Simulation summary

1. vitreous SnO$_{2}$, reaction Sn-O + CH3OH → Sn-OCH3 + H-O of one molecule with one Sn-O bond, at one 1.92 Å bond picked for a low transition state, with the attacked Sn bonded to 6 O, and the leaving O to 2 Sn at an angle of 140° to the bond: PBE0-D3(BJ) on r2SCAN+rVV10 geometries (remark: the same calculation in r2SCAN+rVV10 missed its lab check on reaction energies; a learned potential made the glass; other bonds change too; the search is unsure in glasses with a metal; the attacked bond doesn't fully break) reaction energy (from the free gas and the empty glass, negative if favourable) 0.63 eV
2. gaseous Fe2(StBu)2(NO)4, from the crystal with space group C2/m, 1 formula unit per primitive cell: r2SCAN on an unrelaxed geometry taken from a crystal energy of the S = 0 state relative to the broken-symmetry S = 0 state 15 kJ/mol, energy of the S = 1 state relative to the broken-symmetry S = 0 state 74 kJ/mol, energy of the S = 2 state relative to the broken-symmetry S = 0 state 237 kJ/mol, energy of the S = 3 state relative to the broken-symmetry S = 0 state 400 kJ/mol, energy of the S = 4 state relative to the broken-symmetry S = 0 state 563 kJ/mol, energy of the S = 5 state relative to the broken-symmetry S = 0 state 731 kJ/mol
3. a 4-layer stack of GaS in AbbA BaaB AbbA BaaB stacking, sites lettered from the bottom, anions in capitals: DFT (LDA) (remark: not checked against measurements) valence band maximum relative to the vacuum above -5.833 eV, conduction band minimum relative to the vacuum above -4.218 eV
4. diamond cubic Si (Fd-3m), N on Si's site next to Sn on Si's site, net spin 0 μB at charge +1 and 1 μB at charge 0: DFT-r2SCAN (remark: such values missed their lab check) relaxation energy (charge +1, from the geometry of charge 0) 0.28 eV, Huang Rhys factor (charge +1, from the geometry of charge 0) 10, effective phonon energy (charge +1, along the +1/0 configuration coordinate) 27 meV, relaxation energy (charge 0, from the geometry of charge +1) 0.07 eV, Huang Rhys factor (charge 0, from the geometry of charge +1) 4.4, effective phonon energy (charge 0, along the +1/0 configuration coordinate) 16 meV
5. HfZrO4 (Pc), Ga on Hf's site next to N on O's site, polar orthorhombic phase, Hf and Zr in alternate (001) planes, charge +1, spin 1/2, on the O site with 2 Hf and 1 Zr at a mean 2.11 Å, about C1 symmetry, nucleus: O with 1 N at 1.38 Å, 1 Hf at 2.14 Å and 1 Zr at 2.31 Å, 1.38 Å from the atom with the most spin: DFT-HSE06 net p spin on the atom (in its PAW sphere) 0.089 electrons
6. Ga dangling bond (backed by three N) with Mg in place of the Ga near the interface of HfO2 on GaN(0001), 0.7 Å into the GaN from interface 1, the Ga face, (0001), of GaN against HfO2: DFT-r2SCAN (remark: one site in one model; not checked against measurements) passivation reaction energy (negative if exothermic) exchanging atoms with hcp Mg and α-Ga (Fermi level at mid-gap of GaN) -0.83 eV
7. amorphous Ga-Zn oxide (Ga:Zn = 1:1), Ga atom (with a share of the trapped electrons; neighbours O at 1.85, 1.92 and 1.94 Å; nearest metal Zn at 2.43 Å; 1.47 Å from the defect) at an O vacancy with one H 2.8 Å away (charge -1; as H on metal; the missing O was bonded to 2 Ga and 1 Zn; the metals nearest to the vacant site are Ga at 1.5 Å, Zn at 1.9 Å, Ga at 2.1 Å, Zn at 3.3 Å and Ga at 3.4 Å): DFT-r2SCAN (remark: such values missed their lab check; a learned potential made the glass; metals trap two of the electrons) quadrupole coupling C_Q of ⁷¹Ga 22.3 MHz, field-gradient asymmetry η 0.75
8. otherwise clean GaP(110) surface, reaction Al(CH3)2* → AlCH3* + CH3(g) (desorption of a radical) at a surface P atom, 1.25 nm² cell: r2SCAN+rVV10 (remark: not checked against measurements) desorption energy 2.59 eV